DFT results

| Compound | Space group | Method | Remark | Heat of formation [eV atom⁻¹] |
|---|---|---|---|---|
| LaScSbTe | R3m | r2SCAN+SOC | - | -1.47 |
| CsRbSr$_{2}$As$_{2}$ | P4mm | vdW-DF3-opt1 | - | -0.89 |
| CaRu$_{2}$S$_{6}$ | P$\bar{3}$1m | DFT (LDA) | doubtful: it includes the strain energy of another functional's geometry | -0.79 |
| IrPdO$_{2}$ | R$\bar{3}$m | DFT-HSE06 | - | -0.52 |
| YScInGa | F-43m | SOGGA | - | -0.54 |
| Ti$_{2}$Nb$_{2}$SeS | Imma | rev-vdW-DF2 | doubtful: it includes the strain energy of another functional's geometry | -0.88 |
| Pt3SSe3Te2 | P3m1 | rev-vdW-DF2 | - | -0.35 |
| Ba$_{2}$CoAgC | P4/mmm | BLYP | - | -0.14 |
| Ga$_{4}$AlSb$_{5}$ | Imm2 | PET-OMat-S (machine-learned potential) | - | -0.14 |
| TlLiCd$_{3}$O$_{4}$ | Cm | DFT-r2SCAN | - | -1.20 |
| ZrAgPdAl | F-43m | DFT (LDA) | - | -0.55 |
| Sr$_{2}$Au$_{2}$AsPO$_{8}$ | Amm2 | MACE-MPA-0 (machine-learned potential) | - | -1.91 |
| Ag$_{3}$TaSe$_{4}$ | P$\bar{4}$3m | PET-OMat-S (machine-learned potential) | - | -0.45 |
| L12 CrPt$_{3}$ | Pm$\bar{3}$m | SevenNet-l3i5 (machine-learned potential) | - | -0.28 |
| SnZrCl$_{6}$ | R$\bar{3}$ | PET-MAD-S 1.6 (machine-learned potential) | - | -1.74 |
| Cd2SeTe | I-42d | revTPSS | doubtful: it includes the strain energy of another functional's geometry | -0.45 |
| Hg$_{4}$SeTe$_{3}$ | P$\bar{4}$m2 | DFT (LDA) | - | -0.15 |
| Y$_{2}$CuAgSn | Amm2 | DFT-PBEsol | - | -0.50 |
| In4SSe3Te2 | R3m | DFT-r2SCAN | doubtful: it includes the strain energy of another functional's geometry | -0.54 |
| FeRu2In | R-3m | optB88-vdW | doubtful: it includes the strain energy of another functional's geometry | 0.23 |
| Ti2PdAg | Fm-3m | DFT-r2SCAN | - | -0.16 |
| Ni3RhZr8 | P422 | DFT-r2SCAN | - | -0.39 |
| LaPtCuGa | R3m | vdW-DF2 | doubtful: it includes the strain energy of another functional's geometry | -0.58 |
| HfZrMoNi | P4mm | DFT-r2SCAN | - | -0.22 |
| Mg$_{6}$HgO$_{7}$ | R$\bar{3}$m | DFT-r2SCAN | - | -2.60 |
| CaPdTe | I4$_{1}$md | N12 | - | -0.91 |
| ZnInAlSeS$_{3}$ | P1 | DFT-HSE06 | - | -0.94 |
| Sc$_{2}$AsPO$_{6}$ | R3m | DFT-PBEsol | - | -2.51 |
| Ca$_{3}$In$_{3}$S$_{3}$ICl$_{2}$ | Cm | LAK | doubtful: it includes the strain energy of another functional's geometry | -1.73 |
| SrCaZn4Bi4 | C2/m | optB86b-vdW | doubtful: it includes the strain energy of another functional's geometry | -0.30 |
| Sn$_{4}$HgPbS$_{2}$Te$_{4}$ | Cm | DFT-PBEsol | - | -0.29 |
| HfVW | P3m1 | DFT-HSE06 | doubtful: it includes the strain energy of another functional's geometry | 0.17 |